Computed values

Compound  Space group  Theory  Minimum distance between any two atoms [Å]
monoclinic In2Al2PAs3  Cm  PBEsol  2.416
SnSi5C2  Cm  PBE  1.907